First-principles data

| Compound | Symmetry | System | Method | Remark | Result |
|---|---|---|---|---|---|
| amorphous InGaZnO4 of low density (5.53 g/cm³) | - | O atom (bonded to 1 In and 2 Ga; 3.90 Å from the defect) at interstitial H (charge -1; as H on metal; nearest metals Zn at 1.6 Å, Ga at 2.0 Å, Zn at 3.0 Å, Zn at 3.1 Å and In at 3.2 Å) | r²SCAN | such values missed their lab check; a learned potential made the glass; usually not the lowest form at this charge | quadrupole coupling C_Q of ¹⁷O 4.67 MHz; field-gradient asymmetry η 0.34 |
| cleavage of iodine from surface-bound SiH3I, with SiH3 and I both staying adsorbed, on Mo3Si(110) terminated by silicon | - | - | rev-vdW-DF2 | not checked against measurements | reaction energy (each species adsorbed separately) -0.23 eV |
| hexagonal Os | P6_3/mmc | slip by 1/3[-1-123] on (11-22) | r²SCAN | not checked against measurements | unstable stacking fault energy (also relaxed sideways) 2938 mJ/m²; fraction of the slip at the energy's maximum (also relaxed sideways) 0.71 |
| α-quartz SiO2 | P3221 | F on O's site next to a vacancy of O, charge 0, C1 symmetry | PBEsol at r²SCAN's lattice | - | bond length F-Si (at the defect) 1.595 Å |